formula  space group  case  theory  remark  result
LaSi₂ (lanthanum disilicide)  No. 141  point defect Nᵢ  PBEsol  not checked against measurements  formation energy relative to that of N's most stable site (extreme La-rich limit, where a native defect costs no energy) 0.47 eV
amorphous InGaZnO_x (In/Ga/Zn molar ratio 1/2/1)  -  Ga atom (bonded to 4 O; 3.89 Å from the defect) at interstitial H (charge -1; as H on metal; nearest metals Ga at 1.6 Å, In at 2.1 Å, Zn at 2.9 Å, Zn at 3.4 Å and Zn at 3.4 Å)  HSE06 on r2SCAN geometries  such values missed their lab check; a learned potential made the glass; usually not the lowest form at this charge; includes a lasting rearrangement of the glass  quadrupole coupling C_Q of ⁷¹Ga -11.1 MHz
gaseous Cr(CO)4(CNMe)  -  name: tetracarbonyl(methyl isocyanide)chromium  B2GP-PLYP-D3(BJ)//ωB97X-D3(BJ)  not checked against measurements; the double hybrid and the other functionals disagree; a ground state's spin is unsure; spin-contaminated; this method's vertical and adiabatic electronic energies are in an impossible order, so at least one is poor  adiabatic ionization energy 8.43 eV
a-Ta₂O₅ with 4.7 OH/nm²  -  reaction O-H* + AlCl3 → O-AlCl2* + HCl (first ligand exchange), 1.27 nm² surface cell  RPBE//r2SCAN+rVV10  not checked against measurements; one patch of a glass that a learned potential made  reaction energy (from the separated reactants to the separated products) -1.14 eV; reaction energy (from the separated reactants to the separated products, at the best site found) -1.30 eV; reaction energy (from the separated reactants to the adsorbed products, before desorption) -1.13 eV; desorption energy of the gaseous product -0.01 eV
amorphous indium gallium oxide with an atomic In:Ga ratio of 1:1  -  In atom (with a share of the trapped electrons; neighbours O at 2.12, 2.14, 2.20 and 2.25 Å; H at 1.80 Å; nearest metal In at 3.10 Å; 1.8 Å from the defect) at an O vacancy with one H 2.6 Å away (charge -1; as H on metal; the missing O was bonded to 2 In and 1 Ga; the metals nearest to the vacant site are Ga at 1.6 Å, In at 1.9 Å, In at 2.0 Å, Ga at 3.6 Å and In at 3.7 Å)  HSE06 on r2SCAN geometries  such values missed their lab check, which had only other elements; a learned potential made the glass; metals trap two of the electrons, and in HSE06 such forms are almost never as stable as charge +1  quadrupole coupling C_Q of ¹¹⁵In -304 MHz; field-gradient asymmetry η 0.63
CaMgSi₂O₆ (amorphous)  -  reaction Mg-O + HF → Mg-F + H-O of one molecule with one Mg-O bond, bond length 1.92 Å (representative site), attacked Mg bonded to 4 O, leaving O bonded to 1 Si, 1 Mg and 1 Ca, angles to the bond 128° and 133°  PBE0-D3(BJ) on r2SCAN+rVV10 geometries  a learned potential made the glass; the molecule falls apart with no barrier; the attacked bond doesn't fully break  calculated gap of the cell at Γ (in the product) 6.51 eV
ruthenium at the coincidence-lattice interface of iridium (111) with the nitrogen-terminated (0001) face of WC-type TaN  -  solute coverage 1 atom per 1.02 nm², 16:13 coincidence cell, 13.9° rotation, TaN strained 2.7% and 2.7%  r2SCAN  not checked against measurements; an idealized interface, with no sites tried inside the TaN; the fracture surfaces are metastable  free-surface segregation energy from a substitutional site in bulk Ir (negative if bound) (solute on the TaN fracture surface) 1.12 eV
amorphous gallium zinc oxide with an atomic Ga:Zn ratio of 1:5  -  Zn atom (bonded to 4 O; 2.97 Å from the defect) at interstitial H (charge -1; as H on metal; nearest metals Zn at 1.6 Å, Zn at 1.7 Å, Zn at 2.7 Å, Zn at 2.9 Å and Zn at 3.0 Å)  r2SCAN  such values missed their lab check; a learned potential made the glass; usually not the lowest form at this charge; includes a lasting rearrangement of the glass  quadrupole coupling C_Q of ⁶⁷Zn -15.8 MHz; field-gradient asymmetry η 0.88
bare Cu(100) surface  -  F atom (in FN; bonded to N) of reacted NF3 (split into FN (on Cu) and 2 × F (on Cu)), coverage = 0.99/nm2  r2SCAN ΔSCF on r2SCAN+rVV10 geometries  its lab check passed, but had no case like this; other products may be lower  core-level F 1s binding energy (from the Fermi level, calibrated to one measured line) 683.62 eV
bare W(110) surface  -  surface W atom (bonded to H and 10 W; level with the adsorbate-free surface's top heavy atom; one of 2 alike) beside the adsorbed product of the step NH3 → NH2* + H* (NH3 dissociates at a bond to H), coverage = 0.88/nm2  PBEsol ΔSCF on r2SCAN+rVV10 geometries  its lab check passed, but had no case like this; the product may have lower forms  core-level W 4f7/2 binding energy (from the Fermi level, calibrated to one measured line) 31.19 eV; core-level W 4f7/2 binding-energy shift (relative to the substrate's own line) -0.21 eV
Mo3Al  Pm-3n  Mg on Al's site, rich limits set by the pure elements or spontaneous vacancies, ignoring other compounds  PBEsol on r2SCAN geometries  not checked against measurements  solution energy (Mo-rich, Mg from bulk Mg) 0.91 eV; solution energy (Al-rich, Mg from bulk Mg) 1.87 eV
transition state in the aqueous cleavage of the Ge-Ge bond of GeH2-Ge on an edge of a ten-atom cage cut from germanium and capped with H, as on a (100) face (a cluster model of germanium) by HF  -  3 further explicit waters, etchant at 1 mol/L, direct path with no adduct; at this point: Ge-F forms, Ge-Ge breaks and 4 H transfers  B3LYP-D4/C-PCM  -  Ge-Ge distance (bond to the leaving group) 3.503 Å; magnitude of the imaginary frequency 1335 cm-1; Ge-F distance (forming bond) 1.869 Å; angle between the forming bond and the bond to the leaving group 173 degrees